{"formula": "VMnCd", "sg": "I4mm", "xc": "LAK", "remark": "doubtful: it includes the strain energy of another functional's geometry", "E_f [eV/atom]": 0.5}
{"formula": "ordered Zn0.5Cd0.5SiP1.5As0.5", "sg": "P1, no. 1", "xc": "r²SCAN", "E_f [eV/atom]": -0.3}